{"compound": "CH2CHCHCH2 on Mo(110)", "method": "detailed balance with unit sticking on r2SCAN+rVV10//rev-vdW-DF2", "remark": "the same calculation in rev-vdW-DF2 missed its lab check on binding energies", "desorption rate constant at 200 °C, log10(k/s⁻¹)": -17.0, "desorption rate constant at 300 °C, log10(k/s⁻¹)": -10.8, "desorption rate constant at 400 °C, log10(k/s⁻¹)": -6.5}
{"compound": "Si-terminated hexagonal MoSi2(10-11) with adsorbed MoOCl2", "method": "detailed balance with unit sticking on rev-vdW-DF2", "remark": "this method missed its lab check on binding energies", "desorption rate constant at 200 °C, log10(k/s⁻¹)": -26.2, "desorption rate constant at 300 °C, log10(k/s⁻¹)": -18.4, "desorption rate constant at 400 °C, log10(k/s⁻¹)": -12.9}
{"compound": "cod adsorbed on Ir(211)", "system": "cod: 1,5-cyclooctadiene", "method": "detailed balance with unit sticking on r2SCAN+rVV10//rev-vdW-DF2", "remark": "the same calculation in rev-vdW-DF2 missed its lab check on binding energies", "desorption rate constant at 200 °C, log10(k/s⁻¹)": -21.0, "desorption rate constant at 300 °C, log10(k/s⁻¹)": -14.1, "desorption rate constant at 400 °C, log10(k/s⁻¹)": -9.3}
{"compound": "CFCOH on Ru(0001)", "method": "detailed balance with unit sticking on r2SCAN+rVV10//rev-vdW-DF2", "remark": "the same calculation in rev-vdW-DF2 missed its lab check on binding energies", "desorption rate constant at 200 °C, log10(k/s⁻¹)": -32.2, "desorption rate constant at 300 °C, log10(k/s⁻¹)": -23.4, "desorption rate constant at 400 °C, log10(k/s⁻¹)": -17.3}
{"compound": "PF3 adsorbed on Ni/Si-terminated NiSi(111)", "method": "detailed balance with unit sticking on r2SCAN+rVV10//rev-vdW-DF2", "remark": "the same calculation in rev-vdW-DF2 missed its lab check on binding energies", "desorption rate constant at 200 °C, log10(k/s⁻¹)": 5.2, "desorption rate constant at 300 °C, log10(k/s⁻¹)": 7.1, "desorption rate constant at 400 °C, log10(k/s⁻¹)": 8.4}
{"compound": "adsorbed CH3OH on Si-terminated C54-TiSi2(111)", "method": "detailed balance with unit sticking on r2SCAN+rVV10//rev-vdW-DF2", "remark": "the same calculation in rev-vdW-DF2 missed its lab check on binding energies", "desorption rate constant at 200 °C, log10(k/s⁻¹)": 11.1, "desorption rate constant at 300 °C, log10(k/s⁻¹)": 11.9, "desorption rate constant at 400 °C, log10(k/s⁻¹)": 12.5}
{"compound": "C2H6 adsorbed on Al-terminated Al3Ti(110)", "method": "detailed balance with unit sticking on r2SCAN+rVV10//rev-vdW-DF2", "remark": "the same calculation in rev-vdW-DF2 missed its lab check on binding energies", "desorption rate constant at 200 °C, log10(k/s⁻¹)": 12.0, "desorption rate constant at 300 °C, log10(k/s⁻¹)": 12.1, "desorption rate constant at 400 °C, log10(k/s⁻¹)": 12.2}
{"compound": "cyclo[CH(CH3)CH2CH2CH2CH2] adsorbed on Rh(111)", "method": "detailed balance with unit sticking on optB88-vdW//rev-vdW-DF2", "remark": "the same calculation in rev-vdW-DF2 missed its lab check on binding energies", "desorption rate constant at 200 °C, log10(k/s⁻¹)": 7.2, "desorption rate constant at 300 °C, log10(k/s⁻¹)": 8.8, "desorption rate constant at 400 °C, log10(k/s⁻¹)": 9.9}
{"compound": "C2H4 adsorbed on Al/Co-terminated CoAl(110)", "method": "detailed balance with unit sticking on rev-vdW-DF2", "remark": "this method missed its lab check on binding energies", "desorption rate constant at 200 °C, log10(k/s⁻¹)": 2.4, "desorption rate constant at 300 °C, log10(k/s⁻¹)": 5.0, "desorption rate constant at 400 °C, log10(k/s⁻¹)": 6.7}
{"compound": "MoO2 surface species on a Mo3Si(110) slab with silicon termination", "method": "detailed balance with unit sticking on optB88-vdW//rev-vdW-DF2", "remark": "the same calculation in rev-vdW-DF2 missed its lab check on binding energies", "desorption rate constant at 200 °C, log10(k/s⁻¹)": -41.8, "desorption rate constant at 300 °C, log10(k/s⁻¹)": -31.3, "desorption rate constant at 400 °C, log10(k/s⁻¹)": -23.9}